Computed values

| Compound | Symmetry | System | Functional | Remark | Principal ⁶⁹Ga hyperfine value (smallest in size) [MHz] | Principal ⁶⁹Ga hyperfine value (middle in size) [MHz] | Principal ⁶⁹Ga hyperfine value (largest in size) [MHz] |
|---|---|---|---|---|---|---|---|
| wurtzite GaN | P63mc | B on Ga's site next to interstitial N, charge 0, spin 1/2, about Cs symmetry, nucleus: Ga with 4 N at 1.91 to 2.01 Å, 2.41 Å from the atom with the most spin, mean of 2 alike | HSE06 hybrid DFT | the isotropic part lacks core polarization | 55.7 | 59.1 | 81.4 |
| beta-Ga2O3 | C2/m | vacancy of Ga, charge +2, spin 3/2, on the Ga site with 4 O at a mean 1.84 Å, about C1 symmetry, nucleus: Ga with 6 O at 1.90 to 2.11 Å, 1.98 Å from the atom with the most spin | HSE06 hybrid DFT | a lower, rearranged state exists; the state is in doubt; the ground state is unsure; the isotropic part lacks core polarization | -26.6 | -26.9 | -27.8 |